Sc3Al4Ge2 in P-62m was studied in HSE06 hybrid DFT (remark: doubtful: it includes the strain energy of another functional's geometry), where its energy of formation equals -0.57 eV per atom.
Within DFT (PBEsol), PbHgSSe in P3m1 is found to have an elastic Debye temperature of 153.8 K.
SrAg2PbS4 in I-42m (uniaxially strained by -0.75% along [100]) was studied in PET-MAD-S 1.6 (machine-learned potential), where its lowest optical phonon at the zone centre (negative if imaginary) equals 51.81 cm⁻¹.
Within DFT (PBEsol), Mg2Zn3S4Te in R3m ((0001) biaxial strain, ε = +0.75%) (remark: without LO-TO splitting) is found to have a top optical phonon of 392 cm⁻¹.
Cd4STe3 in R3m was studied in r2SCAN+rVV10, where its computed band gap equals 0.61 eV.
Within SCAN+rVV10, HgSnF6 in R-3 is found to have an energy of formation of -2.26 eV per atom.
YScAlN3 in P3m1 (uniaxially strained by -0.8% along [1-100]) was studied in DFT (PBEsol), where its lowest optical phonon at the zone centre (negative if imaginary) equals 145.4 cm⁻¹, its mean lattice thermal conductivity at 300 K equals 8.572 W/(m K), its lattice thermal conductivity across the c axis at 300 K equals 8.893 W/(m K), its lattice thermal conductivity along the c axis at 300 K equals 7.932 W/(m K) and its mean lattice thermal conductivity at 300 K with a single isotope of each element equals 8.573 W/(m K).
Within r2SCAN meta-GGA, Ga4AlN4As in Imm2 is found to have a density of states within about 0.2 eV of the Fermi level of 0.064 states/eV per atom.
Within r2SCAN+D3(BJ)-ATM, Rb2CuAgZn2Se4 in C2/m (-2.4% uniaxial strain along [100]) is found to have a lowest optical phonon at the zone centre (negative if imaginary) of 20.75 cm⁻¹, a mean electronic relative permittivity of 5.154 and a long-wavelength refractive index (mean over directions) of 2.270.
hcp aluminium (uniaxially strained by +1.6% along [0001]) was studied in LDA (VWN), where its density of states within about 0.2 eV of the Fermi level equals 0.408 states/eV per atom and its mean Fermi velocity equals 15.21 10⁵ m/s.
Within PET-OMAD-S+D3(BJ) (machine-learned potential), ScAs3Se6 in R3m is found to have a lowest optical phonon at the zone centre (negative if imaginary) of 30.47 cm⁻¹.
Within PET-OMAD-S (machine-learned potential), Nb3CN2 in P-62m is found to have a bulk modulus of 288 GPa.